Computed values

MgLu2SiO6 [R-3] / r2SCAN+D3(BJ) (remark: without LO-TO splitting) / top zone-centre optical mode: 795 cm-1